Calculated properties

Within r²SCAN on r²SCAN+rVV10 geometries, a Pca2_1 HfO₂ (100) slab in vacuum (6 cation layers) (polar axis c, 1×2 cell, bare, doped with 1 Ti for Hf per 51 Å² cell, dopants in the outermost cation layer) (remark: the same calculation in r2SCAN+rVV10 missed its lab check; the doped film is only metastable with the dopants in the middle) is found to have an E_seg (vs. middle of the film, negative = favorable) of -0.742 eV per Ti.